Computed values

When orthorhombic AlV3 (space group Cmcm) is calculated with optB88-vdW (remark: doubtful: the average over energy may be far from the value at the Fermi level itself, and can even change the other way), the near-Fermi-level density of states (DOS, window half-width ≈ 0.2 eV) is 0.773 states/eV per atom. We ran LDA on Ni3P2 (space group P4/mbm) (at 6 GPa) and found that its near-Fermi-level density of states (DOS, window half-width ≈ 0.2 eV) is 0.258 states/eV per atom. We ran r2SCAN on trigonal Pt2SSe5W (space group P3m1) and found that its near-Fermi-level density of states (DOS, window half-width ≈ 0.2 eV) is 0.135 states/eV per atom. We ran HISS on trigonal Al2B2Nb3W (space group P3m1) and found that its near-Fermi-level density of states (DOS, window half-width ≈ 0.2 eV) is 0.310 states/eV per atom. When tetragonal CNSc2Y6 (space group P4/mmm) (on the lattice of Y6Ga2CN) is calculated with HSE06, the near-Fermi-level density of states (DOS, window half-width ≈ 0.2 eV) is 0.827 states/eV per atom. We ran PBEsol on trigonal Al3AsGaSb3 (space group P3m1) (remark: doubtful: the k-mesh, or the interpolation on it, may be too coarse) and found that its near-Fermi-level density of states (DOS, window half-width ≈ 0.2 eV) is 0.038 states/eV per atom. When NbPt2SSe5 (space group P3m1) (at 2 GPa) is calculated with LDA, the near-Fermi-level density of states (DOS, window half-width ≈ 0.2 eV) is 0.348 states/eV per atom. When orthorhombic NRuZr2 (space group Immm) (on the lattice of TiZr2N) is calculated with PBEsol, the near-Fermi-level density of states (DOS, window half-width ≈ 0.2 eV) is 0.979 states/eV per atom and the ⟨vF⟩ is 2.424 10⁵ m/s. When cubic CaIn3 (space group Pm-3m) is calculated with r2SCAN (remark: doubtful), the near-Fermi-level density of states (DOS, window half-width ≈ 0.2 eV) is 0.446 states/eV per atom and the ⟨vF⟩ is 8.735 10⁵ m/s. We ran r2SCAN-L on Ag5Sn2 (space group P-1) and found that its near-Fermi-level density of states (DOS, window half-width ≈ 0.2 eV) is 0.318 states/eV per atom. We ran r2SCAN on orthorhombic OZnZr2 (space group Cmcm) and found that its near-Fermi-level density of states (DOS, window half-width ≈ 0.2 eV) is 0.455 states/eV per atom. When rhombohedral CdF6Ir (space group R-3) (on the lattice of HgIrF6) is calculated with LDA, the near-Fermi-level density of states (DOS, window half-width ≈ 0.2 eV) is 0.846 states/eV per atom and the spin polarization ratio near the Fermi energy is -80.35 %. We ran WC on Pb3ZnSe2Te2 (space group Pmm2) (on the lattice of Hg3ZnSe2Te2) and found that its near-Fermi-level density of states (DOS, window half-width ≈ 0.2 eV) is 0.439 states/eV per atom. When HfZrCoSi2 (space group I-4m2) is calculated with HSE06, the near-Fermi-level density of states (DOS, window half-width ≈ 0.2 eV) is 0.421 states/eV per atom, the spin polarization ratio near the Fermi energy is 40.13 % and the maximum spin magnetic moment on a single atom is 1.807 μB. We ran WC on CuAl2-type FeSn2 (+4.5% shear strain between [100] and [001]) and found that its near-Fermi-level density of states (DOS, window half-width ≈ 0.2 eV) is 0.531 states/eV per atom, its spin polarization ratio near the Fermi energy is -21.94 % and its maximum spin magnetic moment on a single atom is 1.550 μB. Experimentally, unstrained FeSn2 (tetragonal, I4/mcm) has an ordered moment of 1.6 μB (for Fe, neutron diffraction). We ran TASK on W7Ni (space group Im-3m) and found that its near-Fermi-level density of states (DOS, window half-width ≈ 0.2 eV) is 0.543 states/eV per atom.